Calculated properties

Formula	Space group	Case	Theory	Remark	Result
hexagonal IrB (iridium monoboride)	P-6m2, no. 187	(11-20) surface plane, 4.5 Å thick film	HSE06	-	DOS within ~0.2 eV of EF 0.381 states/eV per atom
YC	C2/m	-	r²SCAN+SOC	-	DOS within ~0.2 eV of EF 0.577 states/eV per atom
InBi (indium bismuthide)	-	(010)-oriented slab, around 8 Å in thickness, indices relative to the ordered structure's axes, outermost In exchanged for Tl	PBEsol	doubtful	DOS within ~0.2 eV of EF 0.598 states/eV per atom
tetragonal Sc4TiIr5	P4/mmm, no. 123	-	LDA	doubtful	DOS within ~0.2 eV of EF 0.445 states/eV per atom
tetragonal NbRu2Fe(110) surface	P4/mmm, no. 123	4.4 Å thick film	HSE06	-	DOS within ~0.2 eV of EF 0.633 states/eV per atom; DOS spin polarization near EF 1.75 %; largest on-site spin moment 3.584 μB
half-Heusler MgCuSb(110) surface	-	8.7 Å thick film	PBEsol	-	DOS within ~0.2 eV of EF 0.168 states/eV per atom
NiAu2	-	(001)-oriented slab, approx. thickness 13 Å, Ag instead of the outermost Au	PBEsol	-	DOS within ~0.2 eV of EF 0.833 states/eV per atom; DOS spin polarization near EF -31.54 %; largest on-site spin moment 0.248 μB
Mn8Co	I4/mmm	(101) surface, 6.2 Å film	PBEsol	doubtful	DOS within ~0.2 eV of EF 1.417 states/eV per atom; DOS spin polarization near EF 7.53 %; largest on-site spin moment 2.794 μB
hexagonal Sc2GeN(11-20) surface	P63/mmc, no. 194	8.0 Å thick film	r²SCAN+rVV10	-	DOS within ~0.2 eV of EF 0.608 states/eV per atom
tetragonal TiRhCu	I4mm, no. 107	-	AM05	-	DOS within ~0.2 eV of EF 0.515 states/eV per atom; mean Fermi speed 2.792 10⁵ m/s
tetragonal MnFeS2	P-4m2, no. 115	-	rVV10	doubtful: the average over energy may be far from the value at the Fermi level itself, and can even change the other way	DOS within ~0.2 eV of EF 0.642 states/eV per atom
rhombohedral Ta3TiC4(11-20) surface	R-3m, no. 166	7.8 Å thick film	HISS	-	DOS within ~0.2 eV of EF 0.235 states/eV per atom
Fe2Pd6Ag	-	(001) film, about 8 Å thick (on the ordered crystal's own axes), with Mn for the outermost Fe	HSE06	-	DOS within ~0.2 eV of EF 0.307 states/eV per atom; DOS spin polarization near EF -35.44 %; largest on-site spin moment 4.494 μB
Ba3Ag2Sn2	C2/m	(010) surface, 9.9 Å film	mBEEF	-	DOS within ~0.2 eV of EF 0.574 states/eV per atom
VNi5	-	(110)-oriented slab, roughly 9 Å in thickness, a {311} face of the cubic parent, outermost nickel substituted with copper	r2SCAN	-	DOS within ~0.2 eV of EF 0.796 states/eV per atom
Ni2PTe2	P63/mmc	sheet, 3 layers	HSE06+D3(BJ)	-	DOS within ~0.2 eV of EF 0.382 states/eV per atom
tetragonal SnZn2Sb2(100) surface	I4cm, no. 108	4.2 Å thick film	HSE06	doubtful	DOS within ~0.2 eV of EF 0.350 states/eV per atom
tetragonal Sc2AgGa2(100) surface	P4/mbm, no. 127	6.7 Å thick film	r2SCAN	-	DOS within ~0.2 eV of EF 0.998 states/eV per atom
orthorhombic Ti5Te(100) surface	Cmmm, no. 65	4.0 Å thick film	LDA	-	DOS within ~0.2 eV of EF 1.675 states/eV per atom
hexagonal TaRuCo(10-10) surface	P63/mmc, no. 194	14.6 Å thick film	BEEF-vdW	-	DOS within ~0.2 eV of EF 0.592 states/eV per atom; DOS spin polarization near EF -6.38 %; largest on-site spin moment 0.916 μB
trigonal La2Pt3NiIn2(11-20) surface	P3m1, no. 156	9.1 Å thick film	r2SCAN	-	DOS within ~0.2 eV of EF 0.501 states/eV per atom
Fe2Co2Ge	-	(0001)-oriented slab, around 12 Å in thickness, indices relative to the ordered structure's axes, outermost Fe exchanged for Mn	HSE06	-	DOS within ~0.2 eV of EF 0.308 states/eV per atom; DOS spin polarization near EF -24.05 %; largest on-site spin moment 4.114 μB
hexagonal Sc3CoAl3Sn2(10-10) surface	P-62m, no. 189	12.0 Å thick film	HSE06	-	DOS within ~0.2 eV of EF 0.388 states/eV per atom
tetragonal VPd5Au2(100) surface	I4/mmm, no. 139	5.9 Å thick film	PBEsol	-	DOS within ~0.2 eV of EF 0.978 states/eV per atom; DOS spin polarization near EF 34.99 %; largest on-site spin moment 1.237 μB